Computed values

formula  functional  result  measured
2H-SiGe  r2SCAN  unit cell dimension a 3.903 Å; c 6.452 Å; mass per unit volume 3.929 g cm⁻³; avg. NN distance rNN 2.396 Å; d_min(Si–first shell) 2.396 Å; longest Si bond length in the first coordination shell 2.413 Å  -
orthorhombic magnesium silicon nitride  GLLB-SC  theoretical energy gap 6.7 eV  band gap = 5.6 eV (X-ray emission and absorption)